Task: estimate the r2SCAN result for Sc17Ti18N36 in C2/m.
Answer: imaginary part of the interband dielectric function averaged over 800–2500 nm 4.6, average C_abs/V of a small sphere in water (λ = 700–1350 nm) 24.0 μm² per μm³ and average C_abs/V of a small sphere in water (λ = 400–700 nm) 13.9 μm² per μm³

Q: What does r2SCAN give for Al in P6_3/mmc, no. 194?
A: The imaginary part of the interband dielectric function averaged over 800–2500 nm is 96.4, the average C_abs/V of a small sphere in water (λ = 700–1350 nm) is 0.7 μm² per μm³ and the average C_abs/V of a small sphere in water (λ = 400–700 nm) is 2.7 μm² per μm³.

Q: What does r2SCAN give for VTc in Pm-3m?
A: The imaginary part of the interband dielectric function averaged over 800–2500 nm is 63.6, the average C_abs/V of a small sphere in water (λ = 700–1350 nm) is 3.8 μm² per μm³ and the average C_abs/V of a small sphere in water (λ = 400–700 nm) is 7.3 μm² per μm³.

Task: estimate the r2SCAN result for LaIr3B2 in P6/mmm, no. 191.
Answer: imaginary part of the interband dielectric function averaged over 800–2500 nm 24.0, average C_abs/V of a small sphere in water (λ = 700–1350 nm) 4.6 μm² per μm³ and average C_abs/V of a small sphere in water (λ = 400–700 nm) 12.7 μm² per μm³

Q: What does r2SCAN give for Ho3Sc2Al4 in P6_3/mcm, no. 193?
A: The imaginary part of the interband dielectric function averaged over 800–2500 nm is 43.8, the average C_abs/V of a small sphere in water (λ = 700–1350 nm) is 4.9 μm² per μm³ and the average C_abs/V of a small sphere in water (λ = 400–700 nm) is 21.6 μm² per μm³.

Q: What does r2SCAN give for LaSnF in P4/nmm?
A: The imaginary part of the interband dielectric function averaged over 800–2500 nm is 11.5, the average C_abs/V of a small sphere in water (λ = 700–1350 nm) is 8.7 μm² per μm³ and the average C_abs/V of a small sphere in water (λ = 400–700 nm) is 24.4 μm² per μm³.

Q: What does r2SCAN give for Cr3SnS8 in R-3m?
A: The imaginary part of the interband dielectric function averaged over 800–2500 nm is 11.0, the average C_abs/V of a small sphere in water (λ = 700–1350 nm) is 10.3 μm² per μm³ and the average C_abs/V of a small sphere in water (λ = 400–700 nm) is 9.7 μm² per μm³.

Q: What does r2SCAN give for Mg4NbRh5 in P4/m, no. 83?
A: The imaginary part of the interband dielectric function averaged over 800–2500 nm is 38.1, the average C_abs/V of a small sphere in water (λ = 700–1350 nm) is 5.9 μm² per μm³ and the average C_abs/V of a small sphere in water (λ = 400–700 nm) is 13.6 μm² per μm³.

Task: estimate the r2SCAN result for Na4Li8Sn3Sb in P6_3mc, no. 186.
Answer: imaginary part of the interband dielectric function averaged over 800–2500 nm 8.1, average C_abs/V of a small sphere in water (λ = 700–1350 nm) 6.9 μm² per μm³ and average C_abs/V of a small sphere in water (λ = 400–700 nm) 11.2 μm² per μm³

Q: What does r2SCAN give for Na4CaPd in Cmcm, no. 63?
A: The imaginary part of the interband dielectric function averaged over 800–2500 nm is 14.5, the average C_abs/V of a small sphere in water (λ = 700–1350 nm) is 4.3 μm² per μm³ and the average C_abs/V of a small sphere in water (λ = 400–700 nm) is 88.9 μm² per μm³.

Task: estimate the r2SCAN result for Mn2Cu4Ga9 in P-3m1, no. 164.
Answer: imaginary part of the interband dielectric function averaged over 800–2500 nm 42.0, average C_abs/V of a small sphere in water (λ = 700–1350 nm) 4.2 μm² per μm³ and average C_abs/V of a small sphere in water (λ = 400–700 nm) 12.3 μm² per μm³

Q: What does r2SCAN give for Ca3LaIr in P4/mmm?
A: The imaginary part of the interband dielectric function averaged over 800–2500 nm is 30.6, the average C_abs/V of a small sphere in water (λ = 700–1350 nm) is 7.7 μm² per μm³ and the average C_abs/V of a small sphere in water (λ = 400–700 nm) is 34.1 μm² per μm³.

Q: What does r2SCAN give for LuMgAu2Sn2 in P-4m2, no. 115?
A: The imaginary part of the interband dielectric function averaged over 800–2500 nm is 12.8, the average C_abs/V of a small sphere in water (λ = 700–1350 nm) is 8.6 μm² per μm³ and the average C_abs/V of a small sphere in water (λ = 400–700 nm) is 10.0 μm² per μm³.

Task: estimate the r2SCAN result for TiTaN2 in P6_3/mmc, no. 194.
Answer: imaginary part of the interband dielectric function averaged over 800–2500 nm 27.9, average C_abs/V of a small sphere in water (λ = 700–1350 nm) 6.7 μm² per μm³ and average C_abs/V of a small sphere in water (λ = 400–700 nm) 20.3 μm² per μm³

Task: estimate the r2SCAN result for Mg3GaN in Pm-3m, no. 221.
Answer: imaginary part of the interband dielectric function averaged over 800–2500 nm 30.6, average C_abs/V of a small sphere in water (λ = 700–1350 nm) 4.4 μm² per μm³ and average C_abs/V of a small sphere in water (λ = 400–700 nm) 35.1 μm² per μm³

Q: What does r2SCAN give for Ti3Ta2N4 in P-3m1?
A: The imaginary part of the interband dielectric function averaged over 800–2500 nm is 38.0, the average C_abs/V of a small sphere in water (λ = 700–1350 nm) is 4.6 μm² per μm³ and the average C_abs/V of a small sphere in water (λ = 400–700 nm) is 27.7 μm² per μm³.

Q: What does r2SCAN give for Rh13Al2 in P-1, no. 2?
A: The imaginary part of the interband dielectric function averaged over 800–2500 nm is 119.8, the average C_abs/V of a small sphere in water (λ = 700–1350 nm) is 1.6 μm² per μm³ and the average C_abs/V of a small sphere in water (λ = 400–700 nm) is 8.4 μm² per μm³.

Q: What does r²SCAN+D4 give for hexagonal Sb2Te in P-3m1, no. 164?
A: The imaginary part of the interband dielectric function averaged over 800–2500 nm is 43.3.

Task: estimate the r2SCAN result for LaIrAs in I4_1md, no. 109.
Answer: imaginary part of the interband dielectric function averaged over 800–2500 nm 20.2, average C_abs/V of a small sphere in water (λ = 700–1350 nm) 5.5 μm² per μm³ and average C_abs/V of a small sphere in water (λ = 400–700 nm) 15.9 μm² per μm³

Task: estimate the r2SCAN result for In5GaSn in Pbcm, no. 57.
Answer: imaginary part of the interband dielectric function averaged over 800–2500 nm 109.6, average C_abs/V of a small sphere in water (λ = 700–1350 nm) 1.1 μm² per μm³ and average C_abs/V of a small sphere in water (λ = 400–700 nm) 4.2 μm² per μm³

Q: What does r2SCAN give for Y4P2S in R-3m, no. 166?
A: The imaginary part of the interband dielectric function averaged over 800–2500 nm is 18.6, the average C_abs/V of a small sphere in water (λ = 700–1350 nm) is 10.9 μm² per μm³ and the average C_abs/V of a small sphere in water (λ = 400–700 nm) is 20.6 μm² per μm³.

Q: What does r²SCAN+rVV10 give for ZnAl2 in P4/nmm, no. 129?
A: The imaginary part of the interband dielectric function averaged over 800–2500 nm is 40.6, the average C_abs/V of a small sphere in water (λ = 700–1350 nm) is 1.1 μm² per μm³ and the average C_abs/V of a small sphere in water (λ = 400–700 nm) is 3.7 μm² per μm³.

Task: estimate the r²SCAN+rVV10 result for InSn4Sb7 in P-3m1, no. 164.
Answer: imaginary part of the interband dielectric function averaged over 800–2500 nm 115.0, average C_abs/V of a small sphere in water (λ = 700–1350 nm) 1.5 μm² per μm³ and average C_abs/V of a small sphere in water (λ = 400–700 nm) 6.1 μm² per μm³

Q: What does r2SCAN give for Li3Pd in Fm-3m, no. 225?
A: The imaginary part of the interband dielectric function averaged over 800–2500 nm is 22.8, the average C_abs/V of a small sphere in water (λ = 700–1350 nm) is 4.9 μm² per μm³ and the average C_abs/V of a small sphere in water (λ = 400–700 nm) is 31.6 μm² per μm³.

Q: What does r2SCAN give for MnRuAl2 in Fm-3m?
A: The imaginary part of the interband dielectric function averaged over 800–2500 nm is 23.3, the average C_abs/V of a small sphere in water (λ = 700–1350 nm) is 7.9 μm² per μm³ and the average C_abs/V of a small sphere in water (λ = 400–700 nm) is 18.2 μm² per μm³.

Task: estimate the r2SCAN result for Na4RuSi in P4/nmm, no. 129.
Answer: imaginary part of the interband dielectric function averaged over 800–2500 nm 16.7, average C_abs/V of a small sphere in water (λ = 700–1350 nm) 5.9 μm² per μm³ and average C_abs/V of a small sphere in water (λ = 400–700 nm) 66.1 μm² per μm³

Task: estimate the r2SCAN result for ScAg3In2 in P63/mmc.
Answer: imaginary part of the interband dielectric function averaged over 800–2500 nm 35.6, average C_abs/V of a small sphere in water (λ = 700–1350 nm) 5.7 μm² per μm³ and average C_abs/V of a small sphere in water (λ = 400–700 nm) 17.0 μm² per μm³

Task: estimate the r2SCAN result for Ti3AlN in Pm-3m, no. 221.
Answer: imaginary part of the interband dielectric function averaged over 800–2500 nm 27.3, average C_abs/V of a small sphere in water (λ = 700–1350 nm) 6.2 μm² per μm³ and average C_abs/V of a small sphere in water (λ = 400–700 nm) 11.6 μm² per μm³

Q: What does r2SCAN give for SrMg2Pd2 in I4/mmm, no. 139?
A: The imaginary part of the interband dielectric function averaged over 800–2500 nm is 27.8, the average C_abs/V of a small sphere in water (λ = 700–1350 nm) is 4.8 μm² per μm³ and the average C_abs/V of a small sphere in water (λ = 400–700 nm) is 28.6 μm² per μm³.

Q: What does r2SCAN give for Sc2TeS in P63/mmc?
A: The imaginary part of the interband dielectric function averaged over 800–2500 nm is 29.5, the average C_abs/V of a small sphere in water (λ = 700–1350 nm) is 8.1 μm² per μm³ and the average C_abs/V of a small sphere in water (λ = 400–700 nm) is 25.7 μm² per μm³.

Task: estimate the r2SCAN result for ThMgNi4 in F-43m.
Answer: imaginary part of the interband dielectric function averaged over 800–2500 nm 52.9, average C_abs/V of a small sphere in water (λ = 700–1350 nm) 4.7 μm² per μm³ and average C_abs/V of a small sphere in water (λ = 400–700 nm) 15.3 μm² per μm³

Task: estimate the r2SCAN result for VRu2Rh8Ir in I4/mmm, no. 139.
Answer: imaginary part of the interband dielectric function averaged over 800–2500 nm 113.4, average C_abs/V of a small sphere in water (λ = 700–1350 nm) 1.6 μm² per μm³ and average C_abs/V of a small sphere in water (λ = 400–700 nm) 6.1 μm² per μm³